{"formula": "HfTlSe2 (0001)", "sg": "#156", "xc": "r2SCAN+rVV10", "surface energy [J/m2]": 0.3}
{"formula": "alpha-Ta5Si3", "sg": "I4/mcm", "case": "(001) surface", "xc": "r2SCAN", "surface energy [J/m2]": 2.4}
{"formula": "Zr2Hf (0001)", "sg": "#191", "xc": "r2SCAN", "surface energy [J/m2]": 2.1}
{"formula": "LaIrSi2", "sg": "Cmcm", "case": "(150) surface", "xc": "r2SCAN", "surface energy [J/m2]": 1.4}
{"formula": "HgTaS2", "sg": "P-6m2", "case": "(0001) surface", "xc": "PBE", "surface energy [J/m2]": 0.0}
{"formula": "PrRhGe", "sg": "P4/nmm", "case": "(001) surface", "xc": "r2SCAN", "surface energy [J/m2]": 0.5}
{"formula": "Pb6Rh2Cs (001)", "sg": "#127", "xc": "PBE", "surface energy [J/m2]": 0.2}
{"formula": "La", "sg": "Im-3m", "case": "(100) surface", "xc": "r2SCAN", "surface energy [J/m2]": 0.7}
{"formula": "Ru4YLa (0001)", "sg": "#164", "case": "another cut", "xc": "PBE", "surface energy [J/m2]": 1.3}
{"formula": "MgCu2-type Mo2Hf (100)", "xc": "PBE", "surface energy [J/m2]": 2.8}
{"formula": "PdK2O2 (013)", "sg": "#71", "xc": "r2SCAN+rVV10", "surface energy [J/m2]": 0.8}
{"formula": "Ga3Nb2Hf3 (11-21)", "sg": "#193", "xc": "r2SCAN", "surface energy [J/m2]": 2.3}